Calculated properties

Formula; Case; Theory; Remark; Result
reaction Co(tmeda)Cl2* → Co(tmeda)Cl* + Cl* on Co/Si-terminated CoSi(100) precovered with 14.1 Si per nm²; 1.56 nm² cell, tmeda: tetramethylethylenediamine; rev-vdW-DF2; "this method missed its lab check on clean surfaces' barriers; the surface itself rearranges"; energy of the transition state relative to the gas-phase reactant -2.16 eV
the reaction AlH(CH3)2* → Al(CH3)2* + H* on Al/Ni-terminated NiAl(110) precovered with 2.4 acac per nm²; 1.64 nm² cell, acac: acetylacetonate; optB88-vdW//rev-vdW-DF2; the same calculation in rev-vdW-DF2 missed its lab check on clean surfaces' barriers; energy of the transition state relative to the gas-phase reactant -1.60 eV
elementary step CH₃OH* → CH₃O* + H* on the Ru(101̄5) surface precovered by 2.4 Me-amd nm⁻²; 1.69 nm² cell, Me-amd: N,N'-dimethylacetamidinate; rev-vdW-DF2; "this method missed its lab check on clean surfaces' barriers; any barrier to entering the layer is left out"; energy of the transition state relative to the gas-phase reactant -0.09 eV
the reaction N2H4* → NH2NH* + H* on Ir(111) precovered with 7.8 CO per nm²; 1.03 nm² cell; rev-vdW-DF2; "this method missed its lab check on clean surfaces' barriers; the layer rearranges into a higher form than its reference, and a lower one may exist; any barrier to entering the layer is left out"; energy of the transition state relative to the gas-phase reactant -0.62 eV
reaction MoH2Cp2* → MoHCp2* + H* on Mo(110) precovered with 11.4 H per nm²; simulation cell of 1.75 nm² in the surface plane; r2SCAN+rVV10//rev-vdW-DF2; the same calculation in rev-vdW-DF2 missed its lab check on clean surfaces' barriers; "energy of the transition state relative to the gas-phase reactant -3.79 eV; energy of the transition state less that on the clean surface, both relative to the gas 1.09 eV"
the reaction CO2* → CO* + O* on Si-terminated Mo3Si(110) precovered with 3.0 CO per nm²; 1.35 nm² cell; r2SCAN+rVV10//rev-vdW-DF2; "the same calculation in rev-vdW-DF2 missed its lab check on clean surfaces' barriers; any barrier to entering the layer is left out"; energy of the transition state relative to the gas-phase reactant -0.07 eV
dissociation of SiHCl₃* into SiHCl₂* and Cl* on the Si-terminated (112) surface of tetragonal WSi₂ precovered with 14.5 Si/nm²; simulation cell of 1.24 nm² in the surface plane; optB88-vdW//rev-vdW-DF2; "the same calculation in rev-vdW-DF2 missed its lab check on clean surfaces' barriers; the search may have missed a lower arrangement of the layer; the saddle is mainly another motion than the bond's breaking"; energy of the transition state relative to the gas-phase reactant -0.15 eV
reaction AlH3(N(CH3)3)* → AlH3* + N(CH3)3* on Rh(111) precovered with 1.3 hfac per nm²; 1.57 nm² cell, hfac: hexafluoroacetylacetonate; rev-vdW-DF2; "this method missed its lab check on clean surfaces' barriers; only an estimate, as no saddle converged"; energy of the transition state relative to the gas-phase reactant -1.94 eV
reaction Ni(tmeda)Cl2* → Ni(CH3N(CH2)CH2CH2N(CH3)CH3)Cl2* + H* on Ni/Si-terminated NiSi(111) precovered with 2.6 H per nm²; 1.54 nm² cell, tmeda: tetramethylethylenediamine; optB88-vdW//rev-vdW-DF2; "the same calculation in rev-vdW-DF2 missed its lab check on clean surfaces' barriers; only an estimate, as no saddle converged"; energy of the transition state relative to the gas-phase reactant 0.45 eV
reaction Cu(P(CH3)3)(acac)* → Cu(P(CH3)3)* + acac* on Al-terminated θ-CuAl2(001) precovered with 5.5 CH3 per nm²; 1.83 nm² cell, acac: acetylacetonate; r2SCAN+rVV10//rev-vdW-DF2; "the same calculation in rev-vdW-DF2 missed its lab check on clean surfaces' barriers; the surface itself rearranges; the layer rearranges into a higher form than its reference, and a lower one may exist; only an estimate, as no saddle converged"; energy of the transition state relative to the gas-phase reactant -3.08 eV
the reaction SiHCl3* → SiHCl2* + Cl* on Si-terminated IrSi(011) (axes b < a < c) precovered with 19.1 Ir per nm²; 1.57 nm² cell; rev-vdW-DF2; "this method missed its lab check on clean surfaces' barriers; the surface itself rearranges; the saddle is mainly another motion than the bond's breaking"; energy of the transition state relative to the gas-phase reactant -0.50 eV
reaction MoF₅* → MoF₄* + F* on Si-terminated tetragonal MoSi₂(112) precovered with 6.5 CH₃ per nm²; simulation cell of 1.24 nm² in the surface plane; RPBE//rev-vdW-DF2; "the layer has a lower arrangement that the search missed; the saddle has no imaginary mode on a rigid slab; the surface itself rearranges; the layer rearranges into a higher form than its reference, and a lower one may exist; may include a further rebuilding of the surface"; "energy of the transition state relative to the gas-phase reactant 1.52 eV; energy of the transition state less that on the clean surface, both relative to the gas 3.06 eV"